Ge2Te3 [R-3m] / rVV10 / cell volume per atom: 28.9 A^3/atom
ordered AuBr0.5I0.5 [P-42_1m], ε_[110] = -1%, uniaxial / HSE06+D3(BJ) / cell volume per atom: 28.8 A^3/atom
Rb2Ag2TiSe4 [C222] / AM05 / cell volume per atom: 29.3 A^3/atom
NbMoS4 [Pm] / HSE06+D3(BJ) / cell volume per atom: 17.1 A^3/atom